Simulation summary

When 2 µm thick silicon with 1.2 × 10¹⁵ cm⁻³ background doping and Te–Al centers is calculated with PBE plus HSE06's difference at one k-point, with HSE06 band edges, the first level above the VBM is 0.984 eV and the E_C − E_T of the last level is 0.171 eV. We ran VASP (PBE, full mesh) on 1.9 µm thick silicon (doping level 2E14/cm³) containing tellurium impurities and found that its first level above the VBM is 0.518 eV, its E_C − E_T of the last level is 0.352 eV and its log₁₀ J_d is -16.7 A/cm².